Calculated properties

According to TASK on r2SCAN geometries, SiGe (F-43m) with Sn on 0.926% of the Ge sites (2.2×10²⁰ cm⁻³) (ordered alloy, periodic array of neutral dopants, at the undoped r2SCAN lattice, no spin-orbit coupling) (remark: not checked against measurements) has a L-valley offset from the conduction band edge in the undoped material of 0.541 eV and a change from undoped to doped in the band-edge-referenced energy of the L conduction valley of 0.001 eV.

According to HISS, an O vacancy near the interface of Si4O5N2 on Si(001) (4.7 Å into the amorphous Si4O5N2 from interface 1, total charge 0, reaction: among the atoms of Si-Si + H2, a step that breaks H-H and forms Si-H and Si-H) (remark: one path at one site in one model; a more direct path may be much lower; may include a change elsewhere in the stack; not checked against measurements) has an energy of the transition state with respect to the neutral site plus free H2 of 1.29 eV.

According to r2SCAN+rVV10//rev-vdW-DF2, Mo2(O2CCF3)4(s) → Mo2(O2CCF3)4(g) (molecular solid crystallizing in P-1, primitive cell containing 1 formula unit) (remark: the same calculation in rev-vdW-DF2 missed its lab check on differences between like compounds) has a sublimation energy at 0 K without ZPE of 168.0 kJ/mol and an enthalpy of sublimation at 298 K of 161.5 kJ/mol.

At the ωB97M-V//PBE0-D3(BJ) level, the gas-phase reaction TiCp2Me2 + H2O → TiCpMe2(OH) + CpH (remark: not checked against measurements) shows a ΔH_rxn at 298 K of 7.6 kJ/mol, a Gibbs energy change on reaction at 298 K and 1 bar of -9 kJ/mol, a Gibbs energy change on reaction at 500 K and 1 bar of -22 kJ/mol and a Gibbs energy change on reaction at 700 K and 1 bar of -34 kJ/mol.

According to r2SCAN+rVV10, an MFM capacitor at V = 0 (film: Pca21 HfO2 (001), both electrodes: MoN (0001) with N termination) (8 cation planes thick, NiAs-type MoN strained to fit the film, abrupt single-domain model, polarization counted from cubic fluorite, polarity named as it started, at the interface that the polarization points away from) (remark: not checked against measurements; the electrode is strained by up to 5.7%; the film didn't stay uniform, so its phase and any polarization are only the starting ones; an electrode reconstructed; the film reconstructed here) has a number of contacts from film O to electrode Mo, normalized by interface area of 7.6 per nm², a minimum distance between O in the film and Mo in the electrode of 1.89 Å, an average length of interfacial contacts between O atoms of the film and Mo atoms of the electrode of 1.99 Å, a number of contacts from film Hf to electrode Mo, normalized by interface area of 7.6 per nm², a minimum distance between Hf in the film and Mo in the electrode of 3.13 Å and an average length of interfacial contacts between Hf atoms of the film and Mo atoms of the electrode of 3.50 Å.

At the PBEsol + Boltzmann transport level, fcc Ir(111) with a Cl coverage of 3.9 atoms/nm², randomly deposited and annealed (mean over 2 configurations, 102 Å² surface unit cell) (remark: the same calculation in r2SCAN missed its lab check) shows a diffuse scattering fraction 1 - p (0 for specular scattering) of 0.886 and a resistivity increase due to surface scattering times film thickness, per surface, for thick films of 5.21 μΩ cm nm.

According to RPBE on PBEsol geometries, substitutional Pd on the Rh site at the 1/2⟨110⟩ edge dislocation in Rh (space group Fm-3m, cubic) (Burgers vector b = 1/2⟨110⟩, ξ = ⟨112⟩, glide on (111), linear defect density of 1 per 9.3 Å) (remark: the same calculation in r2SCAN missed its lab check in other metals) has a binding energy to the dislocation (positive = attractive) of 0.24 eV.

At the ωB97X-D3(BJ) level, gas-phase abstraction from MoI4 by atomic hydrogen to form MoI3 and HI shows a reaction entropy change ΔS at 298 K and a pressure of 1 bar of 57.6 J/(mol K) and a vibrational zero-point term in Δ_rH of 11.9 kJ/mol.